DFT results

r2SCAN+rVV10 predicts that tetragonal Cu5Ni4 [I4/mmm] has a ΔEf of 0.0 eV atom⁻¹.
HSE06 gives tetragonal AlMn2V3 [P4/mmm] a ΔEf of 0.3 eV atom⁻¹.
MACE-MPA-0 (machine-learned potential) predicts that MoSn3S6Se2 [C2/m] has a ΔEf of -0.4 eV atom⁻¹.
PET-OMat-S (machine-learned potential) predicts that tetragonal Br5ClGeTl2 [I4mm] has a ΔEf of -0.9 eV atom⁻¹.
HSE06 gives tetragonal Al2InPo4Tl [P4/mcc] a ΔEf of -0.4 eV atom⁻¹.
PBEsol predicts that Ba2ScAl3O8 [P3] has a ΔEf of -3.1 eV atom⁻¹.
HSE06 gives tetragonal H5InNa2 [P4/mmm] a ΔEf of 0.1 eV atom⁻¹.
HSE06 predicts that SnMo3Se2Te6 [P3m1] (remark: doubtful: it includes the strain energy of another functional's geometry) has a ΔEf of -0.3 eV atom⁻¹.
PET-OMat-S (machine-learned potential) gives cubic Au4LaSn [F-43m] a ΔEf of -0.5 eV atom⁻¹.
AM05 gives trigonal CHf10Si6 [P-31m] (remark: doubtful: it includes the strain energy of another functional's geometry) a ΔEf of -0.9 eV atom⁻¹.
r2SCAN predicts that Ga4SnSb2Se [I-42m] has a ΔEf of -0.2 eV atom⁻¹.
rev-vdW-DF2 gives monoclinic NbSe4W [Cm] a ΔEf of -0.7 eV atom⁻¹.
rVV10 predicts that trigonal Ca2CdO2S2Zn [P3m1] has a ΔEf of -1.9 eV atom⁻¹.
HSE06 gives orthorhombic CoMn6Ni4Pt [Amm2] (remark: doubtful: it includes the strain energy of another functional's geometry) a ΔEf of -0.4 eV atom⁻¹.
r2SCAN gives tetragonal CaLaN [P4/nmm] a ΔEf of -0.8 eV atom⁻¹.
LDA gives Bi2Ir2O7 [Fd-3m] a ΔEf of -1.4 eV atom⁻¹.
LDA predicts that rhombohedral BaClPSr [R3m] (remark: doubtful: it includes the strain energy of another functional's geometry) has a ΔEf of -1.8 eV atom⁻¹.
SevenNet-0 (machine-learned potential) gives tetragonal AgPt5Se [P4/mmm] a ΔEf of 0.1 eV atom⁻¹.
HSE06 gives monoclinic IIn2LiS3 [Cm] a ΔEf of -0.9 eV atom⁻¹.
r2SCAN predicts that Mn2Fe3Pt2Co [Pmm2] (remark: doubtful: it relaxed to a cell whose proportions differ from the given one's by over 8%) has a ΔEf of -0.3 eV atom⁻¹.
GAM predicts that trigonal Nb2O9Sr3Ti [P-3m1] has a ΔEf of -2.5 eV atom⁻¹.
SevenNet-l3i5+D3(BJ) (machine-learned potential) gives Zn3SiO2F6 [P-3m1] a ΔEf of -2.3 eV atom⁻¹.
r2SCAN predicts that tetragonal Ge2NdPd2 [I4/mmm] has a ΔEf of -0.9 eV atom⁻¹.
HSE06 gives tetragonal Be2Cd3S3Te2 [I-4m2] (remark: doubtful: it includes the strain energy of another functional's geometry) a ΔEf of -0.6 eV atom⁻¹.